Computed values

## 4H-silicon carbide, Sc_Si–F_i complex, 4H polytype, charge +1, spin 1/2, on the quasi-cubic site of Si, about Cs symmetry, nucleus: Si with 4 C at 1.86 to 1.89 Å, 4.47 Å from the atom with the most spin, mean of 2 alike
r²SCAN on HSE06 geometries results
remark: rough, as it's sensitive to the k-mesh; the isotropic part lacks core polarization
²⁹Si Fermi contact term: -3.54 MHz
axial spin-dipolar term b of the ²⁹Si A-tensor (A∥ = a_iso + 2b): -2.51 MHz

## diamond cubic silicon, S_Si–F_i complex, charge 0, spin 1/2, about Cs symmetry, nucleus: Si with 1 F at 1.62 Å and 3 Si at 2.32 to 2.33 Å, 4.42 Å from the atom with the most spin
DFT-HSE06 results
remark: probably depends on the cell's size; sensitive to the k-mesh; the isotropic part lacks core polarization
²⁹Si Fermi contact term: -18.6 MHz
axial spin-dipolar term b of the ²⁹Si A-tensor (A∥ = a_iso + 2b): -1.58 MHz